Calculated properties

* SrPbHf2O6 (I-42m, #121): WC (remark: doubtful) harmonic mean of the directional hole effective masses 1.786 m_0
* Mg4SSe2Te (Pmm2, #25): PW91 (remark: doubtful) harmonic mean of the directional hole effective masses 0.713 m_0
* ordered Hf0.25Zr0.75O2 (C222, #21): DFT-r2SCAN (remark: doubtful) harmonic mean of the directional hole effective masses 1.964 m_0
* BaSnTi2O6 (P4mm, #99): DFT-PBE harmonic mean of the directional hole effective masses 0.715 m_0
* In5Ga3Te8 (C2): DFT-r2SCAN harmonic mean of the directional hole effective masses 0.280 m_0
* Li2TaNbO6 (C2, #5), under uniaxial strain of +1% in the [001] direction: DFT-PBEsol (remark: doubtful) harmonic mean of the directional hole effective masses 1.476 m_0
* Ca2HfSnO6 (Fm-3m), at 4.5 GPa: DFT-PBE (remark: doubtful) harmonic mean of the directional hole effective masses 1.216 m_0
* Zn4SSe2Te (P3m1, #156), ε_biax = +1.6% in the (0001) plane: revPBE harmonic mean of the directional hole effective masses 0.290 m_0
* BaSnGe3O9 (P-6c2), +3.6% biaxial strain in the (10-10) plane: DFT-PBEsol harmonic mean of the directional hole effective masses 2.857 m_0, strain-induced change in total energy 19.27 meV per atom, direction-averaged in-plane stress σip (positive for tension) 5.704 GPa
* Hf2S3O (P21, #4), ε_biax = -2.4% in the (001) plane: DFT-PBE harmonic mean of the directional hole effective masses 0.527 m_0, strain-induced change in total energy 12.01 meV per atom, direction-averaged in-plane stress σip (positive for tension) -4.190 GPa
* LaTaO4 (lanthanum orthotantalate) (P2/c, #13), under uniaxial strain of -1% in the [001] direction: DFT-PBEsol harmonic mean of the directional hole effective masses 1.808 m_0, strain-induced change in total energy 0.808 meV per atom, uniaxial stress σ (positive in tension) -1.835 GPa
* MgZn2Te3 (Imm2, #44), ε_biax = +3% in the (001) plane: DFT-r2SCAN harmonic mean of the directional hole effective masses 0.297 m_0, strain-induced change in total energy 8.919 meV per atom, direction-averaged in-plane stress σip (positive for tension) 1.524 GPa
* GaSe (C2/m): TASK harmonic mean of the directional hole effective masses 0.341 m_0; vs measured: GaSe (phase not stated): hole mass 0.5 m_e (density-of-states, approximate value, p-type, Hall constant)
* Sn2ZnO3 (Cmm2): PBE+D3(BJ)+U harmonic mean of the directional hole effective masses 0.395 m_0
* W2MoS5Se (Cm), +2% uniaxial strain along [010], other dimensions held: DFT-PBE harmonic mean of the directional hole effective masses 0.643 m_0
* ordered InSe0.75S0.25, atomically thin sheet, +1.6% in-plane biaxial strain: SCAN harmonic mean of the directional hole effective masses 4.141 m_0